Q: What does RPBE give for one adsorbed Al atom at an A-type step (square microfacet) of Al(111) with an alternating Al–Mn step edge (remark: the same calculation in r2SCAN+rVV10 missed its lab check on barriers; the adatom is partly embedded, or the surface buckles under it; the added element's arrangement is assumed)?
A: The step-edge diffusion barrier (hopping along the step's foot) is 0.312 eV.